Computed values

A Zn atom (neighbours O at 1.98, 2.05, 2.09 and 2.33 Å; H at 1.74 Å; nearest metal In at 3.10 Å; 1.74 Å from the defect) at interstitial H (charge -1; as H on metal; nearest metals Zn at 1.7 Å, In at 2.0 Å, Zn at 2.1 Å, Ga at 2.7 Å and Ga at 3.4 Å) in amorphous phase of InGaZnO4 (270 K/ps quench) was studied in r2SCAN ΔSCF (remark: not checked against measurements; a learned potential made the glass; usually not the lowest form at this charge; without the cell's charged background, about 0.2 eV higher per unit of positive charge), where its ΔBE(Zn 2p) relative to the Zn mean in the defect-free film equals 0.23 eV.
Within LAK ΔSCF on r2SCAN geometries, a Zn atom (neighbours O at 1.96, 1.97, 2.01 and 2.05 Å; nearest metal Ga at 2.91 Å; 2.12 Å from the defect) at an O vacancy (charge +2; the missing O was bonded to 2 In and 2 Zn; nearest metals Zn at 1.8 Å, Zn at 2.1 Å, In at 2.3 Å, In at 2.7 Å and Ga at 3.3 Å) in amorphous In-Ga-Zn-O (In:Ga:Zn = 2:1:1) (remark: not checked against measurements; a learned potential made the glass; includes a lasting rearrangement of the glass; without the cell's charged background, about 0.2 eV higher per unit of positive charge) is found to have a ΔBE(Zn 2p) relative to the Zn mean in the defect-free film of 0.27 eV.
A Zn atom (with a share of the trapped electrons; neighbours O at 1.95, 2.06 and 2.08 Å; nearest metal Zn at 2.41 Å; 2.5 Å from the defect) at interstitial H (charge -1; as a hydroxyl; nearest metals Ga at 2.5 Å, Ga at 2.5 Å, Zn at 2.5 Å, Zn at 2.6 Å and Zn at 2.8 Å) in amorphous Ga-Zn oxide (Ga:Zn = 1:1) was studied in r2SCAN ΔSCF (remark: not checked against measurements; a learned potential made the glass; metals trap two of the electrons, and in HSE06 such forms are almost never as stable as charge +1; without the cell's charged background, about 0.2 eV higher per unit of positive charge), where its ΔBE(Zn 2p) relative to the Zn mean in the defect-free film equals -0.62 eV.
A Zn atom (neighbours O at 1.89, 1.91 and 1.98 Å; H at 1.67 Å; nearest metal Zn at 3.06 Å; 1.67 Å from the defect) at interstitial H (charge -1; as H on metal; nearest metals Zn at 1.7 Å, In at 1.9 Å, Zn at 2.7 Å, Ga at 2.9 Å and Zn at 3.4 Å) in amorphous In-Ga-Zn-O (In:Ga:Zn = 1:1:2) was studied in HSE06 ΔSCF on r2SCAN geometries (remark: not checked against measurements; a learned potential made the glass; usually not the lowest form at this charge; includes a lasting rearrangement of the glass; without the cell's charged background, about 0.2 eV higher per unit of positive charge), where its ΔBE(Zn 2p) relative to the Zn mean in the defect-free film equals -0.04 eV.
Within r2SCAN ΔSCF, a Zn atom (neighbours O at 1.88, 1.88, 2.11 and 2.25 Å; nearest metal Ga at 2.99 Å; 2.56 Å from the defect) at an O vacancy (charge +2; the missing O was bonded to 1 Ga and 2 Zn; nearest metals Ga at 1.8 Å, Zn at 2.6 Å, Zn at 3.0 Å, Zn at 3.3 Å and Zn at 3.5 Å) in amorphous In-Ga-Zn-O (In:Ga:Zn = 1:3:6) (remark: not checked against measurements; a learned potential made the glass; includes a lasting rearrangement of the glass; without the cell's charged background, about 0.2 eV higher per unit of positive charge) is found to have a ΔBE(Zn 2p) relative to the Zn mean in the defect-free film of 0.36 eV.
Within r2SCAN ΔSCF, a Zn atom (with a share of the trapped electrons; neighbours O at 1.94, 1.96 and 2.12 Å; nearest metal In at 2.57 Å; 2.65 Å from the defect) at interstitial H (charge -1; as a hydroxyl; nearest metals Ga at 2.5 Å, Ga at 2.6 Å, Zn at 2.6 Å, In at 2.8 Å and Ga at 2.8 Å) in amorphous In-Ga-Zn-O (In:Ga:Zn = 1:2:1) (remark: not checked against measurements; a learned potential made the glass; it may ionize in a larger cell; metals trap two of the electrons, and in HSE06 such forms are almost never as stable as charge +1; without the cell's charged background, about 0.2 eV higher per unit of positive charge) is found to have a ΔBE(Zn 2p) relative to the Zn mean in the defect-free film of -0.60 eV.
Within LAK ΔSCF on r2SCAN geometries, a Zn atom (with a share of the trapped electrons; neighbours O at 1.92, 2.01 and 2.16 Å; nearest metal Ga at 2.39 Å; 2.51 Å from the defect) at interstitial H (charge -1; as a hydroxyl; nearest metals Ga at 2.4 Å, Zn at 2.5 Å, Zn at 2.5 Å, Zn at 2.6 Å and Zn at 3.0 Å) in non-crystalline Ga-Zn oxide of metal composition Ga:Zn = 1:5 (remark: not checked against measurements; a learned potential made the glass; it may ionize in a larger cell; metals trap two of the electrons, and in HSE06 such forms are almost never as stable as charge +1; includes a lasting rearrangement of the glass; without the cell's charged background, about 0.2 eV higher per unit of positive charge) is found to have a ΔBE(Zn 2p) relative to the Zn mean in the defect-free film of -0.24 eV.
A Zn atom (neighbours O at 1.99, 2.03, 2.06, 2.12 and 2.18 Å; nearest metal Ga at 2.90 Å) in amorphous In-Ga-Zn oxide (In:Ga:Zn = 2:1:2) (defect-free, quenched sample 1) was studied in r2SCAN ΔSCF (remark: not checked against measurements; a learned potential made the glass), where its ΔBE(Zn 2p) relative to the Zn mean in the defect-free film equals -0.23 eV.
A Zn atom (with a share of the trapped electrons; neighbours O at 1.92, 1.99 and 2.13 Å; nearest metal Zn at 2.39 Å; 1.83 Å from the defect) at an O vacancy holding one H (charge -1; as H on metal; the missing O was bonded to 1 In and 3 Zn; nearest metals Zn at 1.5 Å, Zn at 1.7 Å, Zn at 1.8 Å, Zn at 2.6 Å and Zn at 2.9 Å) in amorphous In-Zn oxide (In:Zn = 1:3) was studied in HSE06 ΔSCF on r2SCAN geometries (remark: not checked against measurements; a learned potential made the glass; metals trap two of the electrons, and in HSE06 such forms are almost never as stable as charge +1; without the cell's charged background, about 0.2 eV higher per unit of positive charge), where its ΔBE(Zn 2p) relative to the Zn mean in the defect-free film equals 0.25 eV.
Within r2SCAN ΔSCF, the nearest metal to an H on metal at an O vacancy holding one H (charge +1) in non-crystalline In-Zn oxide of metal composition In:Zn = 1:2 (remark: not checked against measurements; a learned potential made the glass; without the cell's charged background, about 0.2 eV higher per unit of positive charge; some sites include a lasting rearrangement of the glass) is found to have a Zn 2p core-level shift (CLS) averaged over 5 Zn sites and referenced to the mean Zn binding energy in the defect-free film of 0.29 eV, a Zn 2p BE shift vs. the defect-free film's Zn mean (lowest of 5 Zn sites) of 0.00 eV and a Zn 2p core-level binding energy shift relative to the Zn average in the defect-free film (maximum over 5 sites where the atom is Zn) of 0.54 eV.
Within r2SCAN ΔSCF, a Zn atom (neighbours O at 1.93, 1.96 and 2.11 Å; H at 1.71 Å; nearest metal Zn at 2.84 Å; 1.71 Å from the defect) at an O vacancy holding one H (charge +1; as H on metal; the missing O was bonded to 4 Zn; nearest metals Zn at 1.8 Å, Zn at 2.0 Å, Zn at 2.5 Å, Zn at 3.0 Å and Ga at 3.0 Å) in non-crystalline Ga-Zn oxide of metal composition Ga:Zn = 1:2 (remark: not checked against measurements; a learned potential made the glass; without the cell's charged background, about 0.2 eV higher per unit of positive charge) is found to have a ΔBE(Zn 2p) relative to the Zn mean in the defect-free film of 0.17 eV.
Within HSE06 ΔSCF on r2SCAN geometries, a Zn atom (neighbours O at 1.92, 1.96, 1.97 and 2.08 Å; nearest metal In at 2.89 Å; 2.33 Å from the defect) at interstitial H (charge +1; as a hydroxyl; nearest metals Zn at 2.3 Å, Zn at 2.4 Å, Zn at 2.5 Å, Zn at 2.6 Å and In at 2.7 Å) in amorphous In-Ga-Zn oxide (In:Ga:Zn = 1:1:4) (remark: not checked against measurements; a learned potential made the glass; without the cell's charged background, about 0.2 eV higher per unit of positive charge) is found to have a ΔBE(Zn 2p) relative to the Zn mean in the defect-free film of 0.16 eV.
Within PBEsol ΔSCF on r2SCAN geometries, a nearest-neighbor Zn_{Si}–Ge_{Si} pair in c-Si (charge -2, atom: Zn with 3 Si at 2.33 to 2.34 Å and 1 Ge at 2.39 Å, part of the defect) (remark: such values missed their lab check, which had only other elements; one k-point can split like atoms by about 0.3 eV) is found to have a Zn 2p binding energy minus that of zinc substituting for silicon in charge state -2 of 0.00 eV.
The Si_{Zn} defect in wurtzite ZnO (charge +2, atom: Zn with 4 O at 1.94 to 2.14 Å, 3.3 Å from the defect) was studied in r2SCAN ΔSCF (remark: such values missed their lab check, which had only other elements), where its Zn 2p core-level binding energy shift from the defect-free crystal equals 1.13 eV, its Zn 2p BE shift due to initial-state effects, relative to the perfect lattice equals 1.10 eV and its core-hole screening component of the zinc 2p XPS chemical shift vs. the defect-free crystal equals 0.03 eV.